First-principles data

| formula | system | theory | remark | thermochemical threshold at 0 K [eV] |
|---|---|---|---|---|
| gas-phase dissociative electron attachment e⁻ + AlMe2(AsH3) → AlMe(AsH3)⁻ + CH3 | - | B2GP-PLYP-D3(BJ)//ωB97X-D3(BJ) | not checked against measurements | 2.00 |
| the gas-phase dissociative ionization e⁻ + CrMe → Cr + CH3⁺ + 2 e⁻ | - | ωB97M-V//ωB97X-D3(BJ) | not checked against measurements | 11.71 |
| gas-phase DEA reaction POF + e⁻ → PO⁻ + F | - | r²SCAN-D4//ωB97X-D3(BJ) | not checked against measurements | 4.26 |
| the gas-phase dissociative ionization e⁻ + AsFBr → AsBr + F⁺ + 2 e⁻ | - | ωB97M-V//ωB97X-D3(BJ) | not checked against measurements | 21.76 |
| gas-phase dissociative electron attachment e⁻ + Si2H5(NiPr2) → SiH3SiH2N(CH(CH3)2)CHCH3 + CH3⁻ | parent molecule: (diisopropylamino)disilane | B2GP-PLYP-D3(BJ)//ωB97X-D3(BJ) | not checked against measurements | 3.34 |
| polar dissociation of an isolated IrO2Br2 molecule to IrO2Br⁺ and Br⁻ by electron impact | - | B2GP-PLYP-D3(BJ)//ωB97X-D3(BJ) | not checked against measurements; spin-contaminated | 7.38 |
| gas-phase dissociative electron attachment e⁻ + isoprene → CH3C(CH2)CHCH⁻ + H | parent molecule: 2-methyl-1,3-butadiene | r²SCAN-D4//ωB97X-D3(BJ) | not checked against measurements | 3.60 |
| non-resonant production of the fragment ion pair Si⁺ + CF3⁻ by electron impact on gaseous Si(CF3) | - | ωB97M-V//ωB97X-D3(BJ) | not checked against measurements | 8.99 |
| process TiCl(NH2)(g) + e⁻ → Ti(NH2)(g) + Cl⁺(g) + 2e⁻ | - | CCSD(T)//ωB97X-D3(BJ) | not checked against measurements | 18.07 |
| the gas-phase dissociative electron attachment e⁻ + GeCl3(OAc) → GeCl3⁻ + OAc | - | r²SCAN-D4//ωB97X-D3(BJ) | not checked against measurements | -0.40 |
| the gas-phase ion-pair formation e⁻ + CHFClI → CFClI⁺ + H⁻ + e⁻ | - | ωB97M-V//ωB97X-D3(BJ) | not checked against measurements | 11.14 |
| the gas-phase dissociative ionization e⁻ + VBr3 → VBr2⁺ + Br + 2 e⁻ | - | CCSD(T)//ωB97X-D3(BJ) | not checked against measurements; some of this molecule's thresholds have a large triples correction | 11.70 |